Simulation summary

r2SCAN predicts that LiRhSn4 (I4/mcm) has an interband ε2 (3 eV) of 21 and an interband ε2 (5 eV) of 8.0.
r2SCAN+rVV10 gives AuPtBaSb2 (P21/m) an interband ε2 (0.5 eV) of 82, an interband ε2 (0.75 eV) of 36, an interband ε2 (1 eV) of 21, an interband ε2 (1.25 eV) of 13, an interband ε2 (1.5 eV) of 10 and an interband ε2 (2 eV) of 11.
r2SCAN gives HfScN2 (P4/mmm) an interband ε2 (0.5 eV) of 0.56, an interband ε2 (0.75 eV) of 0.17, an interband ε2 (1 eV) of 0.54, an interband ε2 (1.25 eV) of 2.0, an interband ε2 (1.5 eV) of 0.99 and an interband ε2 (2 eV) of 0.28.
r2SCAN predicts that AlPd4V (P4/mmm) has an interband ε2 (0.5 eV) of 102, an interband ε2 (0.75 eV) of 62, an interband ε2 (1 eV) of 47, an interband ε2 (1.25 eV) of 36, an interband ε2 (1.5 eV) of 29 and an interband ε2 (2 eV) of 18.
r2SCAN+rVV10 gives BiSb2 (Cm) an interband ε2 (0.5 eV) of 102, an interband ε2 (0.75 eV) of 73, an interband ε2 (1 eV) of 66, an interband ε2 (1.25 eV) of 63, an interband ε2 (1.5 eV) of 56 and an interband ε2 (2 eV) of 50.
r2SCAN predicts that NiH (Fm-3m) has an interband ε2 (0.5 eV) of 24, an interband ε2 (0.75 eV) of 36, an interband ε2 (1 eV) of 26, an interband ε2 (1.25 eV) of 18, an interband ε2 (1.5 eV) of 13 and an interband ε2 (2 eV) of 10.
r2SCAN predicts that AuNbB (Cmcm) has an interband ε2 (0.5 eV) of 56, an interband ε2 (0.75 eV) of 41, an interband ε2 (1 eV) of 37, an interband ε2 (1.25 eV) of 30, an interband ε2 (1.5 eV) of 25 and an interband ε2 (2 eV) of 18.
r2SCAN gives Sn2InHf9 (P4/mmm) an interband ε2 (0.5 eV) of 79, an interband ε2 (0.75 eV) of 53, an interband ε2 (1 eV) of 48, an interband ε2 (1.25 eV) of 41, an interband ε2 (1.5 eV) of 32 and an interband ε2 (2 eV) of 16.
r2SCAN gives Sc4FeAg3 (P4/mmm) an interband ε2 (3 eV) of 9.1 and an interband ε2 (5 eV) of 5.4.
r2SCAN predicts that InZrHfC (P-3m1) has an interband ε2 (3 eV) of 12 and an interband ε2 (5 eV) of 9.0.
r2SCAN+rVV10 predicts that IrTeSe (P3m1) has an interband ε2 (0.5 eV) of 32, an interband ε2 (0.75 eV) of 30, an interband ε2 (1 eV) of 38, an interband ε2 (1.25 eV) of 22, an interband ε2 (1.5 eV) of 11 and an interband ε2 (2 eV) of 8.1.
r2SCAN gives RuCoCaB2 (I-4m2) an interband ε2 (0.5 eV) of 7.6, an interband ε2 (0.75 eV) of 9.1, an interband ε2 (1 eV) of 11, an interband ε2 (1.25 eV) of 7.7, an interband ε2 (1.5 eV) of 8.1 and an interband ε2 (2 eV) of 11.
r2SCAN predicts that AlCu4Mg (F-43m) has an interband ε2 (3 eV) of 12 and an interband ε2 (5 eV) of 4.9.
r2SCAN gives SnInPd4Ba2 (P-3m1) an interband ε2 (3 eV) of 5.9 and an interband ε2 (5 eV) of 4.4.
r2SCAN predicts that InZnAuPd (F-43m) has an interband ε2 (0.5 eV) of 26, an interband ε2 (0.75 eV) of 5.9, an interband ε2 (1 eV) of 2.4, an interband ε2 (1.25 eV) of 1.2, an interband ε2 (1.5 eV) of 0.73 and an interband ε2 (2 eV) of 3.6.
r2SCAN gives Ga2ZnIr2NiZr3 (Amm2) an interband ε2 (0.5 eV) of 98, an interband ε2 (0.75 eV) of 39, an interband ε2 (1 eV) of 23, an interband ε2 (1.25 eV) of 23, an interband ε2 (1.5 eV) of 27 and an interband ε2 (2 eV) of 24.